Computed values

CoNbGe₂(100) in P4/nmm, no. 129, 12.9 Å film
functional: r2SCAN+rVV10
density of states within about 0.2 eV of the Fermi level: 0.533 states/eV per atom

HfTiGe(101̄0) in P6̄2m, no. 189, 18.2 Å film
functional: r²SCAN
density of states within about 0.2 eV of the Fermi level: 0.725 states/eV per atom

Ag₄CuIn(110) in P4/mmm, no. 123, 4.2 Å film
functional: HSE
remark: doubtful
density of states within about 0.2 eV of the Fermi level: 0.343 states/eV per atom

CuSnSb(112̄0) in P3m1, no. 156, 6.1 Å film
functional: LDA
remark: doubtful
density of states within about 0.2 eV of the Fermi level: 0.363 states/eV per atom

MoRu₂Co(112̄0) in P6̄m2, no. 187, 4.0 Å film
functional: WC
density of states within about 0.2 eV of the Fermi level: 1.238 states/eV per atom
spin polarisation near the Fermi level: -32.78 %
largest spin moment on one atom: 1.830 μB

SrCuGe(112̄0) in P6̄m2, no. 187, 8.3 Å film
functional: HSE
density of states within about 0.2 eV of the Fermi level: 0.699 states/eV per atom

ScTiO in P4/nmm
functional: LDA+U
density of states within about 0.2 eV of the Fermi level: 0.713 states/eV per atom

BaSr2Zn, (110) film, about 8 Å thick (on the ordered crystal's own axes), with La for the outermost Ba
functional: N12
density of states within about 0.2 eV of the Fermi level: 1.351 states/eV per atom

Zr₄PtCu(110) in P4/mmm, no. 123, 7.0 Å film
functional: r²SCAN
density of states within about 0.2 eV of the Fermi level: 1.217 states/eV per atom

ThAsS in P4/nmm, (100) surface, 4.0 Å film
functional: GGA-PBEsol
density of states within about 0.2 eV of the Fermi level: 0.625 states/eV per atom

Co₃Si(001) in Cmcm, no. 63, 5.5 Å film
functional: GGA-PBEsol
density of states within about 0.2 eV of the Fermi level: 1.241 states/eV per atom
spin polarisation near the Fermi level: -48.61 %
largest spin moment on one atom: 1.735 μB

Cu₄As in I4/m, no. 87
functional: HSEsol
density of states within about 0.2 eV of the Fermi level: 0.232 states/eV per atom

ScZrSnC in P6̄m2, no. 187
functional: BEEF-vdW
density of states within about 0.2 eV of the Fermi level: 0.352 states/eV per atom

Y₃PdCu₂ in P4/mmm, no. 123
functional: HISS
density of states within about 0.2 eV of the Fermi level: 0.607 states/eV per atom

Y₃Co₂Sn₃ in C2/m, no. 12
functional: AM05
density of states within about 0.2 eV of the Fermi level: 0.666 states/eV per atom

NiB in I41/amd, (110) surface, 5.2 Å film
functional: TM
density of states within about 0.2 eV of the Fermi level: 0.443 states/eV per atom

HfTiAuN(001) in Cmcm, no. 63, 6.4 Å film
functional: TM
density of states within about 0.2 eV of the Fermi level: 0.620 states/eV per atom

CaYRh₄Sn₂ in P6̄m2, no. 187
functional: GGA-PBEsol
density of states within about 0.2 eV of the Fermi level: 0.661 states/eV per atom
shear modulus (Hill average): 42.17 GPa
Young's modulus (Hill average): 109.6 GPa
elastic constant C11: 192.4 GPa
elastic constant C12: 91.83 GPa
elastic constant C13: 53.26 GPa

Y5RuCu4, (110) film, about 7 Å thick
functional: HSEsol
density of states within about 0.2 eV of the Fermi level: 0.609 states/eV per atom

Ca₈Mg₂Rh, film with its surfaces parallel to the (001) planes, about 13 Å thick (on the ordered crystal's own axes)
functional: r²SCAN
density of states within about 0.2 eV of the Fermi level: 0.936 states/eV per atom

AuBiTe, (001) film, about 10 Å thick (on the ordered crystal's own axes), with As for the outermost Bi
functional: GGA-PBEsol
density of states within about 0.2 eV of the Fermi level: 0.435 states/eV per atom

Ti₂Ta₅(100) in I4/mmm, no. 139, 4.9 Å film
functional: GGA-PBEsol
density of states within about 0.2 eV of the Fermi level: 1.059 states/eV per atom

Ag4CuIn3 in P3m1
functional: HSE12s
density of states within about 0.2 eV of the Fermi level: 0.273 states/eV per atom

TiTa4W5 in P4/mmm, (101) surface, 9.4 Å film
functional: SG4
density of states within about 0.2 eV of the Fermi level: 0.860 states/eV per atom

Y₂SbTe(110) in P4/mmm, no. 123, 9.2 Å film
functional: r²SCAN
remark: doubtful
density of states within about 0.2 eV of the Fermi level: 0.366 states/eV per atom

MnNi2Cu in I4/mmm, (100) surface, 7.2 Å film
functional: HSE
density of states within about 0.2 eV of the Fermi level: 0.314 states/eV per atom
spin polarisation near the Fermi level: -30.88 %
largest spin moment on one atom: 4.229 μB

MnPt₃Sb₈(0001) in R3̄, no. 148, 7.4 Å film
functional: GGA-PBEsol
remark: not the ground state
density of states within about 0.2 eV of the Fermi level: 0.587 states/eV per atom
spin polarisation near the Fermi level: -11.18 %
largest spin moment on one atom: 2.375 μB

TiTaNbMo₆ in Fmm2, no. 42
functional: HSE12s
density of states within about 0.2 eV of the Fermi level: 0.590 states/eV per atom

PtPb₂ in I4/mcm, no. 140
functional: rev-vdW-DF2
density of states within about 0.2 eV of the Fermi level: 0.513 states/eV per atom

La₂AlSi(010) in Amm2, no. 38, 4.5 Å film
functional: HSE
remark: doubtful
density of states within about 0.2 eV of the Fermi level: 0.955 states/eV per atom

ZrCoSi(001) in Pnma, no. 62, 14.1 Å film
functional: r²SCAN
density of states within about 0.2 eV of the Fermi level: 0.775 states/eV per atom

CoCu₂(001) in P2/m, no. 10, 12.3 Å film
functional: GGA-PBEsol
density of states within about 0.2 eV of the Fermi level: 1.014 states/eV per atom
spin polarisation near the Fermi level: -65.12 %
largest spin moment on one atom: 1.622 μB